Simulation summary

1. monoclinic FePd2Co2Pt4 (Cm): BEEF-vdW magnetic moment 0.97 μ_B/atom
2. orthorhombic Fe2Tl2As (Fmm2): PBE magnetic moment 0.00 μ_B/atom
3. tetragonal Co3Ni2 (P4/mmm), +1.5% isotropic strain within the (110) plane: PBEsol magnetic moment 1.26 μ_B/atom [measured: unstrained Co0.6Ni0.4 (alloy, Fm-3m): saturation moment per atom = 1.33 μB]
4. trigonal Co9InSn2 (P-3m1), in the Co9AuSn2 lattice: PBEsol magnetic moment 1.01 μ_B/atom
5. trigonal BaMoWO6 (P312): PBEsol magnetic moment 0.22 μ_B/atom
6. tetragonal lanthanum ferrite (P4/mbm): PBEsol+U magnetic moment 1.00 μ_B/atom [measured: LaFeO3 (orthorhombic perovskite, Pnma): saturation moment per atom = 0.0088 μB (single crystal, in a saturating field, weak ferromagnetic moment of canted antiferromagnet)]
7. AlB2-type MnB2 (P6/mmm), +3.38% shear strain between [1-100] and [0001]: r2SCAN magnetic moment 0.00 μ_B/atom [measured: unstrained MnB2 (P6/mmm): saturation moment per atom = 0.19 μB (per Mn atom, corrected for Mn3B4 impurity)]
8. hexagonal Y3MnAl3Si2 (P-62m): optPBE-vdW magnetic moment 0.20 μ_B/atom
9. trigonal PbMoF6 (P312), uniaxial [0001] strain of -3%: HSE06 magnetic moment 0.25 μ_B/atom
10. monoclinic Mn2HfZr2S8 (C2/m): PBEsol+SOC magnetic moment 0.75 μ_B/atom
11. monoclinic CrPt5 (Pm), uniaxial [010] strain of +1.2%: MS-PBEl magnetic moment 0.00 μ_B/atom
12. tetragonal LaCrCl2F4 (I4/mmm), ferromagnetic configuration: HSE06 magnetic moment 0.38 μ_B/atom
13. triclinic Fe9O10 (P-1): PBEsol (remark: not the ground state) magnetic moment 1.99 μ_B/atom
14. tetragonal UGeSe (I4/mmm): HSE06 magnetic moment 0.66 μ_B/atom
15. monoclinic Mn3AsCl2Br (Pm), -0.5% isotropic strain within the (010) plane: LDA magnetic moment 2.05 μ_B/atom
16. monoclinic ordered MnTe0.375Se0.625 (Cm), in the Zn8Te3Se5 lattice: LDA magnetic moment 1.90 μ_B/atom
17. monoclinic CrPSe3 (C2/m): r2SCAN magnetic moment 0.53 μ_B/atom
18. tetragonal Co2Pd2Cu (I4mm): r2SCAN magnetic moment 0.84 μ_B/atom
19. FeRhNi6 (Fmmm): GAM magnetic moment 1.00 μ_B/atom
20. monoclinic FePd4Ni4 (C2/m): PBEsol magnetic moment 0.77 μ_B/atom
21. tetragonal cesium tetrafluoromanganate(II) (I4/mmm): LDA (remark: not the ground state) magnetic moment 0.71 μ_B/atom
22. tetragonal CaFeAgSi2 (I-4m2): OFR2 (remark: not the ground state) magnetic moment 0.43 μ_B/atom
23. tetragonal Fe2Pt5Zn (I4/mmm), ferromagnetic configuration: WC magnetic moment 0.82 μ_B/atom
24. tetragonal MnPt6In (P4/mmm), strained +5.4% in shear between [110] and [001]: r2SCAN magnetic moment 0.56 μ_B/atom